First-principles data

Calculations on Sc3BSe6 (P1) with r²SCAN+rVV10 yield a ΔEf of -1.5 eV per atom.